{"formula": "NbS2", "sg": "P63/mmc", "case": "neutral N interstitial, 24-atom cell", "xc": "rev-vdW-DF2", "remark": "doubtful", "average DOS within approximately ±0.4 eV of the Fermi level [states/eV per atom]": 0.467}
{"formula": "TiCo2Be", "sg": "Fm-3m", "case": "tungsten replacing titanium (W(Ti)), W doping level: 12.5%", "xc": "GGA-PBEsol", "remark": "doubtful", "average DOS within approximately ±0.4 eV of the Fermi level [states/eV per atom]": 0.382}
{"formula": "TiNbCN", "sg": "R3m", "case": "manganese replacing titanium (Mn(Ti)), 1 out of 7", "xc": "GGA-PBE", "average DOS within approximately ±0.4 eV of the Fermi level [states/eV per atom]": 0.406, "spin polarization around the Fermi energy [%]": 5.40, "net magnetic moment of the simulation cell (spin only) [μB]": 1.75, "largest on-site spin moment [μB]": 1.778}
{"formula": "CoNi3GeSi3", "sg": "Pm", "xc": "r2SCAN+rVV10", "average DOS within approximately ±0.4 eV of the Fermi level [states/eV per atom]": 0.279}